gas-phase ligand exchange In(CH3)3 + Al(N(CH3)2)3 → In(N(CH3)2)(CH3)2 + Al(N(CH3)2)2(CH3)
functional: ωB97X-D3(BJ)
In–C interatomic distance for the bond that reacts in the first reactant: 2.15 Å
Mayer bond order of the reacting In-C bond in the first reactant: 1.03
Hirshfeld atomic charge on indium in reactant 1: 0.60 e
reacting Al-N bond distance in reactant 2: 1.78 Å
Mayer bond index for the Al-N bond that reacts in the second reactant: 1.11
charge on the aluminum centre in the second reactant by Hirshfeld partitioning: 0.58 e